Computed values

2H-molybdenum ditelluride, silver atom occupying a molybdenum lattice site, in the growth that favours it most, with chemical potentials relative to the elements of -0.12 eV for Ag and -0.92 eV for Mo by r2SCAN+rVV10 with HSE06 band edges (remark: the defect may not keep this charge in a larger cell; not checked against measurements) => formation energy at the VBM for charge state -3 6.01 eV, formation energy at the VBM for charge state -4 7.53 eV
MgZnSe2 in P-4m2, Pd on Zn's site, an ordered alloy, in the growth that favours it most, with chemical potentials relative to the elements of -0.26 eV for Pd and -1.15 eV for Zn by r2SCAN+rVV10 with HSE06 band edges (remark: an unsure finite-size correction; not checked against measurements) => formation energy at the VBM for charge state +3 1.80 eV
tetragonal lead titanate in P4mm, tetragonal, nickel atom occupying a titanium lattice site, in the growth that favours it most, with chemical potentials relative to the elements of -1.31 eV for Ni and -8.05 eV for Ti by r2SCAN with HSE06 band edges (remark: the defect may not keep this charge in a larger cell; not checked against measurements) => formation energy at the VBM for charge state +4 2.15 eV, formation energy at the VBM for charge state +3 1.99 eV, formation energy at the VBM for charge state +2 1.95 eV
ordered Mg0.25Zn0.75Se in P-43m, cubic, gold atom occupying a zinc lattice site, an ordered alloy, in the growth that favours it most, with chemical potentials relative to the elements of 0 eV for Au and -1.44 eV for Zn by r2SCAN with HSE06 band edges + a polaron self-interaction correction (remark: not checked against measurements) => formation energy at the VBM for charge state 0 1.13 eV
galena (lead sulfide) in Fm-3m, cubic, silver atom occupying a lead lattice site, in the growth that favours it most, with chemical potentials relative to the elements of -0.12 eV for Ag and -1.26 eV for Pb by r2SCAN+rVV10 with HSE06 band edges (remark: not checked against measurements) => formation energy at the VBM for charge state -1 0.41 eV, formation energy with the Fermi level at midgap 0.00 eV
ordered Hf0.5Zr0.5O2 in Cmmm, orthorhombic, manganese in an interstitial position, with the pure elements as reservoirs by DFT-HSE06 (remark: a lower state may be missing; a hybrid suits this metal reservoir poorly; not checked against measurements) => formation energy at the VBM for charge state 0 3.53 eV, formation energy at the VBM for charge state -3 18.73 eV
beta-silicon nitride, niobium atom occupying a silicon lattice site, in the growth that favours it most, with chemical potentials relative to the elements of -1.63 eV for Nb and -1.6 eV for Si by r2SCAN with HSE06 band edges (remark: an unsure finite-size correction; not checked against measurements) => formation energy at the VBM for charge state -3 17.17 eV
ordered ZnSe0.25S0.75 in P-43m, cubic, antimony atom occupying a sulfur lattice site, an ordered alloy, in the growth that favours it most, with chemical potentials relative to the elements of -0.15 eV for Sb and -1.97 eV for S by r2SCAN with HSE06 band edges (remark: an unsure finite-size correction; not checked against measurements) => formation energy at the VBM for charge state +5 0.41 eV, formation energy at the VBM for charge state +4 0.65 eV
HfSiO4 in I41/amd, interstitial Ar, with the pure elements as reservoirs by DFT-HSE06 (remark: a lower state may be missing; the guest may have taken a host atom's site; not checked against measurements) => formation energy at the VBM for charge state +2 4.68 eV
ordered In0.75Al0.25As in P-43m, cubic, silver atom occupying an aluminum lattice site, an ordered alloy, in the growth that favours it most, with chemical potentials relative to the elements of 0 eV for Ag and -1.22 eV for Al by r2SCAN+rVV10 with HSE06 band edges (remark: not converged with the cell's size; not checked against measurements) => formation energy at the VBM for charge state 0 1.99 eV
1T-hafnium disulfide, copper atom occupying a hafnium lattice site, in the growth that favours it most, with chemical potentials relative to the elements of -0.41 eV for Cu and -5.1 eV for Hf by r2SCAN+rVV10 with HSE06 band edges (remark: not checked against measurements) => formation energy at the VBM for charge state +1 2.34 eV, formation energy at the VBM for charge state 0 2.41 eV, formation energy at the VBM for charge state -1 2.71 eV, formation energy with the Fermi level at midgap 1.78 eV
rhombohedral Bi2Te3 in R-3m, Be on Bi's site, in the growth that favours it most, with chemical potentials relative to the elements of -0.92 eV for Be and -0.67 eV for Bi by r2SCAN+rVV10 with HSE06 band edges + a hydrogenic model with r2SCAN's band mass (remark: not checked against measurements) => formation energy at the VBM for charge state 0 1.27 eV